Relaxed structures from a DFT study of interstitial H near the interface of HfO2 on In-terminated InP(001)

They can include metastable forms and reference structures, such as a clean host or a free molecule. Learned potentials proposed many of the starting structures, and made any amorphous part.

A periodic cell (H3Hf40In48O91P40, charge +1), relaxed in r2SCAN:
222
Lattice="11.8136 0 0 0 11.8136 0 -0.8021 0.7051 27.9106" pbc="T T T"
In 9.16 5.598 0.146
O 1.344 1.609 0.23
In 11.67 8.818 0.223
In 5.276 9.271 0.222
H 9.578 10.455 0.241
In 8.769 0.167 0.581
In 11.548 3.124 0.701
In 2.723 0.127 1.132
P 7.168 4.506 1.486
P 10.043 7.484 1.644
P 4.002 7.572 1.617
P 1.331 4.834 1.663
P 6.931 10.555 1.747
P 4.314 1.914 1.843
P 1.038 10.351 1.984
P 10.044 1.693 2.12
In 5.661 6.108 2.92
In 8.472 9.013 3.081
In 2.637 3.306 3.207
In 11.555 6.07 3.204
In 5.573 0.202 3.299
In 8.464 3.21 3.303
In 2.641 8.912 3.332
In 11.503 0.135 3.46
P 4.172 4.784 4.621
P 7.049 7.513 4.602
P 1.251 1.704 4.728
P 10.01 4.659 4.731
P 9.934 10.415 4.717
P 4.088 10.502 4.747
P 7.077 1.637 4.79
P 1.128 7.516 4.799
In 5.911 3.538 5.902
In 5.607 8.995 6.148
In 11.493 3.131 6.172
In 2.675 6.116 6.241
In 8.557 6.155 6.188
In 11.443 9.01 6.219
In 2.538 11.901 6.21
In 8.579 11.949 6.241
H 4.547 2.289 6.934
P 1.15 4.624 7.646
P 10.061 1.619 7.683
P 4.122 7.597 7.709
P 10 7.563 7.716
P 7.094 10.445 7.658
P 1.078 10.482 7.72
P 7.102 4.686 7.759
P 3.883 1.477 7.897
In 8.574 3.085 9.146
In 5.664 11.914 9.14
In 2.518 3.216 9.238
In 5.537 6.121 9.234
In 11.497 6.09 9.161
In 2.589 9.03 9.191
In 8.548 9.01 9.22
In 11.471 11.961 9.253
P 7.077 1.607 10.602
P 10.02 4.593 10.595
P 4.109 10.538 10.585
P 1.111 1.698 10.691
P 4.008 4.668 10.699
P 7.07 7.543 10.691
P 1.108 7.568 10.68
P 10.053 10.415 10.734
In 5.518 3.08 11.994
In 8.563 6.011 12.132
In 5.567 9.08 12.075
In 8.527 11.9 12.109
In 2.669 12.04 12.056
In -0.289 3.26 12.166
In 2.498 6.137 12.267
In -0.349 8.911 12.345
P 9.982 1.69 13.453
P 6.976 4.517 13.454
P 1.303 10.534 13.529
P 4.145 1.646 13.613
P 4.086 7.706 13.583
P 7.011 10.497 13.612
P 0.933 4.777 13.799
P 9.972 7.33 13.755
In 11.358 11.881 14.712
In 2.809 3.433 14.765
In 5.614 6.128 14.823
In 8.307 2.914 14.872
In 8.396 8.893 15.014
In 2.953 9.388 15.124
In 5.749 12.122 15.121
O 10.177 10.199 15.174
O 3.975 5.067 15.602
In 11.003 6.016 15.806
O 7.229 1.496 15.941
O 9.488 4.334 15.894
O 7.092 7.175 15.89
O 4.462 10.623 16.042
H 2.107 8.959 16.554
O -0.4 7.952 16.731
O 2.494 3.086 16.814
O -0.186 11.835 16.769
O 0.948 5.66 17.141
Hf 10.71 9.875 17.058
O 8.616 9.053 17.163
Hf 3.126 5.124 17.444
O 5.058 1.167 17.581
O 6.994 3.639 17.692
Hf 8.925 4.102 17.799
O 2.995 7.13 17.848
O 6.814 11.252 17.787
O 9.104 2.06 17.916
O 10.252 5.778 17.93
Hf 7.188 7.41 17.879
O -0.062 2.843 17.959
Hf 4.835 10.868 17.976
Hf 7.102 1.533 18.153
Hf 3.393 2.026 18.242
Hf 0.975 7.563 18.233
O 5.821 8.816 18.275
O 9.746 11.148 18.317
Hf 10.923 1.095 18.388
O 4.392 3.864 18.351
O 5.462 6.318 18.354
O 0.576 9.556 18.355
O 2.93 11.795 18.429
Hf 0.066 4.566 18.812
O 7.839 5.615 18.95
Hf 8.104 10.193 19.028
O 2.04 4.869 19.217
Hf 5.981 4.575 19.447
Hf 4.246 7.675 19.423
O 8.498 7.994 19.407
O 3.979 9.783 19.543
O 9.922 4.167 19.618
O 0.45 11.913 19.619
Hf 1.865 10.451 19.68
O 6.295 2.596 19.841
O -0.214 6.866 19.888
O 7.726 12.282 19.898
Hf 9.514 6.348 20.025
O 2.141 8.192 19.951
O 3.081 2.488 20.157
O 10.396 1.509 20.517
O 4.156 5.63 20.506
O 6.798 9.829 20.628
O 9.502 10.143 20.608
O 5.004 12.118 20.656
O 0.312 4.064 20.797
Hf 2.32 4.31 21.17
O 0.542 9.905 21.35
Hf 10.954 11.487 21.256
Hf 6.77 1.413 21.405
O 4.853 8.012 21.385
Hf 4.972 10.229 21.432
Hf 10.244 3.303 21.481
O 6.494 5.003 21.486
O 2.831 11.1 21.495
O 9.306 5.233 21.742
Hf 0.983 7.802 21.713
Hf 3.385 1.267 21.758
O 8.24 2.751 22.047
Hf 8.213 9.906 22.119
O 1.98 2.686 22.321
Hf 5.016 6.146 22.329
O 1.825 5.991 22.36
O 5.012 2.109 22.526
O 8.218 7.982 22.498
O 6.721 11.419 22.608
O 0.437 12.278 22.618
O 9.671 11.232 22.841
O -0.477 7.722 22.938
O 2.299 8.763 22.979
O 3.917 4.54 23.072
Hf 7.859 4.626 23.159
O -0.603 3.413 23.269
Hf 1.628 10.693 23.261
O 4.617 10.208 23.416
O 2.742 0.764 23.755
Hf 0.767 2.069 23.912
O 6.523 6.079 23.855
O 4.033 6.81 24.128
O 6.557 3.288 24.337
O 9.09 5.957 24.317
O 8.047 9.854 24.261
O -0.058 10.025 24.298
Hf 4.614 3.007 24.398
Hf 2.226 5.676 24.396
Hf 8.05 7.757 24.481
O 8.966 3.442 24.576
Hf 6.256 10.893 24.609
O 10.84 0.925 24.745
O 2.181 3.598 24.689
O 0.192 5.906 24.798
O 5.995 8.488 24.765
Hf 3.734 8.819 24.768
Hf 9.884 10.807 24.808
O 5.234 0.92 24.934
Hf -0.116 8.044 24.903
Hf 10.44 4.67 25.148
O 2.455 10.377 25.122
O 1.964 7.612 25.274
O 7.961 12.037 25.281
O 9.799 8.582 25.4
Hf 7.821 2.156 25.599
Hf 5.495 6.565 25.706
Hf 3.408 12.097 25.766
O 1.434 1.232 25.904
O -0.081 3.246 25.897
O 4.973 4.634 25.956
O 4.837 10.448 26.092
O 3.721 2.392 26.395
O 7.344 6.894 26.387
Hf -0.609 1.2 26.637
Hf 1.854 3.281 26.676
O 2.241 5.237 26.693
O 4.178 7.799 26.65
O 10.679 11.076 26.754
O 9.406 2.013 26.964
O 9.806 5.052 27.115
O 0.206 8.198 27.069
O 6.749 2.269 27.303
In 2.022 7.187 27.477
O 3.133 11.594 27.739
In 5.127 3.481 27.789

A periodic cell (H3Hf40In48O91P40, net moment 1 μB), relaxed in r2SCAN:
222
Lattice="11.8136 0 0 0 11.8136 0 -0.8021 0.7051 27.9106" pbc="T T T"
In 9.154 5.6 0.149
O 1.332 1.613 0.222
In 11.665 8.807 0.204
In 5.283 9.279 0.243
H 9.63 10.501 0.292
In 8.774 0.192 0.613
In 11.534 3.119 0.722
In 2.734 0.139 1.137
P 7.123 4.543 1.438
P 1.327 4.847 1.634
P 10.034 7.497 1.622
P 4.012 7.562 1.621
P 6.938 10.562 1.748
P 4.323 1.928 1.824
P 1.059 10.327 1.934
P 10.014 1.732 2.164
In 5.642 6.086 2.975
In 8.47 9.011 3.094
In 2.654 3.352 3.197
In 11.558 6.093 3.181
In 5.595 0.219 3.317
In 8.354 3.267 3.294
In 2.658 8.924 3.329
In 11.521 0.097 3.403
P 1.309 1.674 4.649
P 7.036 7.526 4.609
P 4.214 4.717 4.666
P 9.946 4.737 4.667
P 9.944 10.416 4.708
P 4.088 10.52 4.745
P 7.049 1.678 4.808
P 1.131 7.528 4.787
In 10.908 2.559 5.583
In 5.603 9.016 6.146
In 2.629 0.189 6.237
In 5.558 3.183 6.211
In 8.486 6.126 6.206
In 2.746 6.156 6.17
In 11.461 9.032 6.222
In 8.554 11.958 6.223
H 0.49 3.992 6.979
P 4.101 1.694 7.684
P 7.039 4.63 7.712
P 4.14 7.608 7.715
P 9.983 7.569 7.69
P 1.119 10.533 7.695
P 7.075 10.461 7.663
P 10.009 1.586 7.774
P 1.316 4.789 7.809
In 5.609 11.99 9.074
In 2.656 3.127 9.211
In 8.523 3.119 9.157
In 5.568 6.099 9.217
In 11.453 6.159 9.208
In 8.543 9.027 9.204
In 2.599 9.057 9.171
In 11.487 11.948 9.27
P 7.055 1.604 10.609
P 10.016 4.601 10.6
P 4.123 10.563 10.562
P 1.15 1.705 10.67
P 4.024 4.672 10.707
P 7.08 7.548 10.682
P 1.121 7.605 10.69
P 10.061 10.4 10.744
In 5.519 3.08 12.003
In 5.576 9.096 12.045
In 2.683 12.04 12.046
In -0.264 3.265 12.138
In 8.564 6.021 12.132
In 8.527 11.906 12.084
In 2.507 6.139 12.25
In -0.348 8.915 12.359
P 9.998 1.692 13.429
P 6.984 4.518 13.46
P 1.313 10.543 13.532
P 4.144 1.646 13.627
P 4.097 7.717 13.563
P 7.019 10.501 13.604
P 0.938 4.784 13.793
P 9.976 7.327 13.765
In 11.363 11.887 14.705
In 2.809 3.438 14.76
In 5.615 6.134 14.807
In 8.321 2.904 14.856
In 8.399 8.896 15.007
In 2.963 9.388 15.113
In 5.758 12.121 15.113
O 10.181 10.205 15.172
O 3.979 5.073 15.601
In 11.012 6.009 15.796
O 7.243 1.491 15.941
O 9.501 4.317 15.892
O 7.091 7.176 15.888
O 4.469 10.618 16.046
H 2.117 8.935 16.538
O -0.395 7.95 16.731
O 2.502 3.087 16.815
O -0.181 11.836 16.765
O 0.958 5.659 17.139
Hf 10.717 9.873 17.052
O 8.622 9.052 17.16
Hf 3.136 5.121 17.442
O 5.067 1.164 17.583
O 7.002 3.631 17.693
Hf 8.933 4.095 17.792
O 3.005 7.126 17.848
O 6.823 11.247 17.785
O 9.113 2.054 17.919
O 10.258 5.771 17.922
Hf 7.194 7.405 17.873
O -0.051 2.838 17.959
Hf 4.843 10.865 17.976
Hf 7.111 1.526 18.15
Hf 3.401 2.023 18.239
Hf 0.984 7.562 18.225
O 4.402 3.859 18.348
O 5.827 8.811 18.274
O 0.588 9.557 18.346
O 9.756 11.142 18.319
Hf 10.933 1.091 18.386
O 5.47 6.313 18.353
O 2.937 11.792 18.427
Hf 0.075 4.564 18.807
O 7.847 5.61 18.943
Hf 8.113 10.185 19.024
O 2.048 4.86 19.216
Hf 5.991 4.568 19.443
Hf 4.253 7.669 19.422
O 8.506 7.988 19.401
O 3.986 9.778 19.54
O 9.93 4.162 19.61
O 0.46 11.91 19.618
Hf 1.873 10.445 19.677
O 6.301 2.588 19.839
O -0.207 6.86 19.878
O 2.147 8.188 19.947
O 7.732 12.274 19.897
Hf 9.521 6.341 20.017
O 3.09 2.483 20.154
O 10.402 1.501 20.513
O 4.161 5.628 20.501
O 6.803 9.822 20.622
O 9.508 10.132 20.605
O 5.008 12.109 20.651
O 0.317 4.062 20.792
Hf 2.325 4.303 21.17
O 0.547 9.899 21.342
Hf 10.959 11.479 21.253
Hf 6.772 1.405 21.403
O 4.859 8.006 21.383
Hf 4.978 10.223 21.433
Hf 10.248 3.295 21.474
O 6.498 4.993 21.48
O 2.837 11.091 21.494
O 9.308 5.225 21.732
Hf 0.99 7.793 21.709
Hf 3.388 1.259 21.756
O 8.246 2.742 22.042
Hf 8.214 9.898 22.115
O 1.979 2.675 22.314
Hf 5.02 6.137 22.327
O 1.829 5.984 22.357
O 5.015 2.098 22.521
O 8.219 7.975 22.49
O 6.718 11.408 22.604
O 0.44 12.267 22.616
O 9.668 11.231 22.832
O -0.475 7.713 22.927
O 2.299 8.754 22.977
O 3.919 4.529 23.059
Hf 7.865 4.614 23.157
O -0.601 3.397 23.253
Hf 1.632 10.685 23.26
O 4.619 10.194 23.417
O 2.743 0.755 23.751
O 6.528 6.067 23.846
Hf 0.766 2.064 23.911
O 4.036 6.8 24.121
O 6.565 3.27 24.328
O 9.096 5.948 24.305
O 8.048 9.845 24.254
O -0.057 10.017 24.288
Hf 4.617 3 24.397
Hf 2.23 5.667 24.4
Hf 8.053 7.747 24.475
O 8.973 3.437 24.575
Hf 6.255 10.882 24.61
O 10.84 0.918 24.741
O 2.184 3.588 24.68
O 0.191 5.897 24.792
O 5.999 8.474 24.762
Hf 3.735 8.806 24.777
Hf 9.885 10.802 24.8
O 5.238 0.904 24.93
Hf -0.111 8.036 24.896
O 2.456 10.367 25.121
Hf 10.438 4.667 25.163
O 1.967 7.601 25.273
O 7.964 12.025 25.28
O 9.802 8.572 25.387
Hf 7.829 2.146 25.6
Hf 5.499 6.551 25.705
Hf 3.411 12.086 25.768
O 1.434 1.219 25.905
O -0.072 3.231 25.87
O 4.967 4.619 25.926
O 4.837 10.431 26.093
O 3.721 2.38 26.372
O 7.354 6.878 26.37
Hf -0.609 1.192 26.636
O 4.18 7.775 26.642
Hf 1.855 3.268 26.672
O 2.241 5.225 26.679
O 10.672 11.068 26.737
O 9.413 2.018 26.962
O 9.806 5.049 27.115
O 0.202 8.186 27.05
O 6.753 2.272 27.294
In 2.009 7.169 27.494
O 3.145 11.599 27.739
In 5.122 3.475 27.783

A periodic cell (H3Hf40In48O91P40, net moment 1 μB), relaxed in r2SCAN:
222
Lattice="11.8136 0 0 0 11.8136 0 -0.8021 0.7051 27.9106" pbc="T T T"
In 9.208 5.582 0.121
O 1.336 1.648 0.209
In 11.683 8.825 0.226
In 5.296 9.291 0.242
H 9.599 10.478 0.238
In 8.784 0.183 0.594
In 11.563 3.143 0.736
In 2.736 0.156 1.117
P 7.232 4.502 1.432
P 10.049 7.491 1.629
P 4.027 7.577 1.612
P 1.342 4.869 1.659
P 6.95 10.571 1.749
P 4.314 1.94 1.827
P 1.038 10.397 1.953
P 10.035 1.722 2.135
In 5.72 6.074 2.881
In 8.491 9.023 3.085
In 2.662 3.373 3.222
In 11.568 6.097 3.209
In 5.601 0.233 3.302
In 8.428 3.228 3.333
In 2.651 8.957 3.297
In 11.51 0.162 3.459
P 4.329 4.729 4.574
P 7.048 7.532 4.583
P 1.254 1.747 4.718
P 10.006 4.681 4.722
P 9.955 10.423 4.715
P 4.087 10.54 4.73
P 7.052 1.675 4.809
P 1.147 7.563 4.776
In 2.92 6.233 6.019
In 11.372 3.042 6.145
In 5.629 9.044 6.127
In 2.631 0.214 6.228
In 5.574 3.205 6.205
In 8.502 6.13 6.18
In 11.48 9.043 6.23
In 8.52 11.925 6.2
H 1.695 5.066 7.104
P 9.972 1.564 7.689
P 4.088 1.73 7.677
P 7.051 4.647 7.703
P 9.977 7.581 7.683
P 4.168 7.651 7.707
P 7.063 10.476 7.681
P 1.125 10.555 7.691
P 0.774 4.315 7.989
In 8.519 3.106 9.13
In 5.577 12.005 9.07
In 2.596 3.081 9.249
In 5.56 6.104 9.197
In 8.527 9.024 9.202
In 2.587 9.059 9.156
In 11.463 11.965 9.239
In 11.361 6.144 9.255
P 7.044 1.606 10.595
P 4.104 10.562 10.56
P 1.117 1.653 10.72
P 9.94 4.584 10.651
P 3.993 4.673 10.672
P 7.062 7.542 10.684
P 1.103 7.589 10.664
P 10.045 10.412 10.725
In 5.497 3.086 11.98
In 5.56 9.096 12.037
In -0.291 3.258 12.144
In 8.509 11.905 12.08
In 2.656 11.996 12.077
In 8.503 6.008 12.168
In 2.489 6.134 12.237
In 11.451 8.909 12.336
P 9.974 1.686 13.436
P 6.933 4.505 13.484
P 4.127 1.644 13.61
P 4.075 7.717 13.556
P 1.289 10.506 13.558
P 7.003 10.498 13.596
P 0.924 4.779 13.787
P 9.956 7.329 13.754
In 11.345 11.882 14.703
In 2.796 3.434 14.758
In 5.588 6.145 14.815
In 8.302 2.904 14.86
In 8.386 8.899 15.004
In 2.956 9.373 15.13
In 5.744 12.125 15.101
O 10.162 10.205 15.174
O 3.954 5.074 15.595
In 11.009 6.013 15.788
O 7.231 1.483 15.939
O 9.49 4.322 15.882
O 7.077 7.184 15.882
O 4.468 10.619 16.038
H 2.146 8.959 16.587
O -0.386 7.952 16.718
O 2.498 3.08 16.813
O -0.183 11.83 16.761
Hf 10.712 9.87 17.049
O 0.955 5.657 17.136
O 8.618 9.046 17.158
Hf 3.132 5.118 17.442
O 5.064 1.161 17.582
O 7.001 3.629 17.686
Hf 8.932 4.094 17.785
O 3.002 7.121 17.848
O 6.82 11.243 17.787
O 9.11 2.052 17.91
O 10.257 5.772 17.913
Hf 7.193 7.405 17.869
O -0.06 2.838 17.95
Hf 4.84 10.863 17.97
Hf 7.109 1.523 18.147
Hf 3.398 2.02 18.238
Hf 0.982 7.561 18.224
O 4.402 3.856 18.343
O 5.468 6.31 18.344
O 5.825 8.808 18.272
O 9.751 11.141 18.312
Hf 10.93 1.088 18.381
O 0.576 9.553 18.354
O 2.935 11.789 18.423
Hf 0.073 4.563 18.801
O 7.847 5.61 18.936
Hf 8.111 10.184 19.024
O 2.046 4.856 19.213
Hf 5.991 4.567 19.438
Hf 4.254 7.668 19.418
O 8.504 7.987 19.4
O 3.985 9.778 19.538
O 9.93 4.163 19.604
O 0.46 11.91 19.613
Hf 1.872 10.444 19.675
O 6.301 2.589 19.835
O -0.209 6.857 19.874
O 2.146 8.188 19.944
O 7.733 12.275 19.894
Hf 9.52 6.34 20.013
O 3.09 2.482 20.153
O 10.403 1.5 20.508
O 4.164 5.628 20.495
O 6.806 9.822 20.624
O 9.512 10.137 20.602
O 5.01 12.111 20.652
O 0.318 4.06 20.786
Hf 2.325 4.305 21.167
O 0.551 9.9 21.343
Hf 10.965 11.481 21.253
Hf 6.775 1.406 21.401
O 4.861 8.007 21.378
Hf 4.98 10.223 21.43
Hf 10.25 3.295 21.467
O 6.503 4.995 21.473
O 2.84 11.093 21.491
O 9.313 5.226 21.727
Hf 0.995 7.796 21.712
Hf 3.391 1.261 21.756
O 8.248 2.743 22.037
Hf 8.222 9.901 22.114
O 1.985 2.681 22.314
Hf 5.028 6.139 22.321
O 1.837 5.985 22.355
O 5.019 2.102 22.52
O 8.232 7.977 22.485
O 6.728 11.412 22.603
O 0.447 12.271 22.613
O 9.68 11.229 22.833
O -0.467 7.719 22.932
O 2.305 8.756 22.976
O 3.93 4.535 23.057
O -0.593 3.4 23.244
Hf 7.871 4.617 23.153
Hf 1.639 10.688 23.261
O 4.627 10.196 23.414
O 2.747 0.76 23.752
O 6.538 6.072 23.84
Hf 0.776 2.067 23.914
O 4.049 6.807 24.117
O 6.569 3.28 24.327
O 9.109 5.947 24.299
O 8.06 9.846 24.253
O -0.046 10.018 24.291
Hf 4.622 3.003 24.397
Hf 2.248 5.672 24.398
Hf 8.069 7.747 24.471
O 8.979 3.436 24.565
Hf 6.266 10.883 24.607
O 10.856 0.913 24.74
O 2.213 3.591 24.678
O 0.21 5.901 24.781
O 6.012 8.481 24.758
Hf 3.747 8.809 24.778
Hf 9.896 10.802 24.803
O 5.245 0.907 24.925
Hf -0.099 8.039 24.901
Hf 10.463 4.658 25.133
O 2.468 10.371 25.119
O 1.981 7.607 25.276
O 7.974 12.027 25.268
O 9.813 8.572 25.387
Hf 7.835 2.146 25.591
Hf 5.517 6.557 25.701
O -0.046 3.217 25.831
Hf 3.422 12.09 25.768
O 1.453 1.216 25.917
O 4.976 4.629 25.934
O 4.848 10.435 26.092
O 3.739 2.386 26.382
O 7.373 6.881 26.366
Hf -0.6 1.2 26.635
O 4.197 7.774 26.637
Hf 1.872 3.275 26.668
O 2.24 5.233 26.681
O 10.684 11.072 26.74
O 9.419 2.016 26.947
O 9.869 5.045 27.09
O 0.216 8.207 27.058
O 6.756 2.256 27.284
In 2.025 7.183 27.493
O 3.155 11.605 27.739
In 5.148 3.484 27.788

A periodic cell (H3Hf40In48O91P40, charge -1), relaxed in r2SCAN:
222
Lattice="11.8136 0 0 0 11.8136 0 -0.8021 0.7051 27.9106" pbc="T T T"
In 9.201 5.539 0.116
O 1.348 1.639 0.208
In 11.665 8.809 0.241
In 5.25 9.293 0.255
In 8.666 0.12 0.618
In 11.499 3.085 0.71
In 2.723 0.151 1.161
P 7.229 4.522 1.414
P 1.274 4.835 1.649
P 10 7.483 1.629
P 4.013 7.569 1.593
P 6.888 10.527 1.822
P 4.314 1.943 1.852
P 1.016 10.368 1.97
P 9.989 1.641 2.117
In 5.337 5.686 3.057
In 8.369 8.903 3.147
In 2.559 3.285 3.172
In 11.512 6.08 3.213
In 8.416 3.223 3.281
In 2.648 8.909 3.281
In 5.557 0.22 3.36
In 11.418 11.883 3.481
P 6.904 7.392 4.582
P 1.155 1.638 4.702
P 9.974 4.654 4.726
P 9.865 10.359 4.741
P 7.062 1.674 4.807
P 1.104 7.553 4.781
P 4.052 10.498 4.757
P 3.661 4.212 5.24
H 2.837 3.424 6.12
In 5.604 8.97 6.124
In 2.591 0.18 6.236
In 11.453 3.119 6.168
In 8.458 6.129 6.16
In 11.424 9.024 6.24
In 8.527 11.938 6.226
In 5.629 3.065 6.351
In 2.517 6.179 6.359
P 10.01 1.61 7.692
P 1.028 4.621 7.738
P 7.052 4.635 7.743
P 9.951 7.538 7.698
P 4.1 7.607 7.733
P 7.042 10.445 7.674
P 1.095 10.515 7.712
P 4.072 1.612 7.768
In 5.569 11.917 9.127
In 8.523 3.09 9.153
In 2.566 3.161 9.153
In 5.528 6.083 9.217
In 11.393 6.083 9.208
In 2.563 9.041 9.195
In 8.518 9.006 9.191
In 11.454 11.963 9.235
P 7.038 1.579 10.605
P 9.96 4.57 10.648
P 4.084 10.517 10.618
P 1.118 1.702 10.663
P 3.976 4.65 10.692
P 7.049 7.534 10.685
P 1.074 7.561 10.68
P 10.034 10.406 10.722
In 5.495 3.071 11.98
In 2.646 12.039 12.046
In -0.287 3.247 12.148
In 8.521 6.012 12.148
In 5.557 9.063 12.072
In 8.508 11.894 12.087
In 2.479 6.125 12.246
In 11.446 8.911 12.329
P 9.975 1.678 13.44
P 6.944 4.504 13.466
P 1.29 10.529 13.532
P 4.124 1.641 13.619
P 4.067 7.695 13.586
P 7.003 10.488 13.61
P 0.92 4.766 13.802
P 9.959 7.328 13.756
In 11.351 11.881 14.706
In 2.798 3.431 14.77
In 5.602 6.129 14.821
In 8.304 2.906 14.855
In 8.395 8.895 15.009
In 2.947 9.389 15.118
In 5.745 12.121 15.104
O 10.171 10.202 15.179
O 3.97 5.059 15.605
In 11.018 6.01 15.787
O 7.23 1.488 15.937
O 9.493 4.32 15.88
O 7.089 7.173 15.888
O 4.464 10.618 16.045
H 2.117 8.963 16.561
O -0.385 7.951 16.724
O 2.501 3.084 16.827
O -0.175 11.83 16.764
O 0.968 5.661 17.138
Hf 10.719 9.871 17.054
O 8.622 9.047 17.161
Hf 3.145 5.125 17.451
O 5.069 1.164 17.584
O 7.009 3.634 17.686
Hf 8.94 4.094 17.784
O 3.012 7.132 17.844
O 6.824 11.246 17.784
O 9.115 2.052 17.91
O 10.266 5.769 17.906
Hf 7.201 7.407 17.873
O -0.058 2.841 17.95
Hf 4.844 10.868 17.974
Hf 7.112 1.528 18.147
Hf 3.406 2.024 18.248
Hf 0.991 7.565 18.224
O 5.473 6.312 18.342
O 5.833 8.811 18.276
O 9.754 11.146 18.309
Hf 10.935 1.09 18.384
O 4.41 3.859 18.351
O 0.584 9.556 18.355
O 2.939 11.794 18.425
Hf 0.083 4.567 18.802
O 7.856 5.613 18.936
Hf 8.114 10.19 19.028
O 2.056 4.866 19.218
Hf 5.999 4.575 19.443
Hf 4.261 7.673 19.422
O 8.514 7.99 19.402
O 3.99 9.783 19.539
O 9.938 4.167 19.603
O 0.465 11.913 19.612
Hf 1.879 10.448 19.682
O 6.307 2.595 19.833
O -0.201 6.855 19.867
O 2.154 8.19 19.945
O 7.735 12.28 19.891
Hf 9.531 6.342 20.014
O 3.095 2.487 20.159
O 10.41 1.503 20.507
O 4.175 5.639 20.494
O 6.81 9.826 20.622
O 9.513 10.148 20.601
O 5.013 12.118 20.649
O 0.328 4.064 20.784
Hf 2.335 4.316 21.177
O 0.559 9.907 21.34
Hf 10.974 11.485 21.258
Hf 6.779 1.417 21.404
O 4.864 8.017 21.379
Hf 4.987 10.233 21.435
Hf 10.259 3.298 21.47
O 6.512 5.004 21.471
O 2.848 11.1 21.494
O 9.326 5.233 21.726
Hf 1.009 7.8 21.719
Hf 3.403 1.271 21.767
O 8.255 2.751 22.025
Hf 8.225 9.912 22.119
O 1.998 2.691 22.319
Hf 5.035 6.147 22.329
O 1.848 5.992 22.358
O 5.034 2.113 22.521
O 8.234 7.99 22.484
O 6.726 11.419 22.594
O 0.454 12.278 22.613
O 9.691 11.225 22.836
O -0.464 7.731 22.922
O 2.308 8.764 22.982
O 3.945 4.541 23.052
O -0.572 3.402 23.235
Hf 7.88 4.627 23.157
Hf 1.647 10.697 23.269
O 4.634 10.206 23.417
O 2.746 0.764 23.75
O 6.544 6.078 23.835
Hf 0.795 2.074 23.921
O 4.051 6.818 24.117
O 6.596 3.286 24.343
O 9.118 5.959 24.295
O 8.051 9.861 24.257
O -0.036 10.03 24.3
Hf 4.644 3.02 24.418
Hf 2.262 5.681 24.421
O 9.006 3.447 24.532
Hf 8.071 7.759 24.473
Hf 6.262 10.909 24.61
O 10.871 0.911 24.743
O 2.242 3.598 24.685
O 0.224 5.914 24.763
O 6.013 8.482 24.75
Hf 3.757 8.817 24.794
Hf 9.895 10.808 24.811
O 5.233 0.918 24.912
Hf -0.096 8.047 24.899
Hf 10.485 4.664 25.12
O 2.478 10.384 25.125
O 7.991 12.066 25.215
O 1.983 7.625 25.291
O 9.813 8.594 25.365
Hf 7.89 2.166 25.607
Hf 5.527 6.57 25.709
O -0.017 3.224 25.818
Hf 3.425 12.106 25.781
O 1.464 1.228 25.91
O 4.977 4.638 25.917
O 4.858 10.455 26.103
O 3.756 2.404 26.398
O 7.389 6.891 26.353
Hf -0.581 1.197 26.637
O 4.214 7.786 26.627
Hf 1.886 3.285 26.68
O 2.232 5.251 26.677
O 10.666 11.079 26.762
O 9.472 2.077 26.942
O 0.166 8.187 27.046
O 9.891 5.041 27.059
O 6.747 2.212 27.262
In 1.994 7.203 27.518
O 3.145 11.647 27.745
In 5.194 3.505 27.805
H 8.592 11.188 27.894
